Calculated properties

According to r²SCAN-D4//ωB97X-D3(BJ), gaseous HfCp(NH2)3 (name: triamido(cyclopentadienyl)hafnium) (remark: not checked against measurements; the ion is at best metastable) has an adiabatic electron affinity of -0.71 eV and an anion vertical detachment energy of 0.42 eV.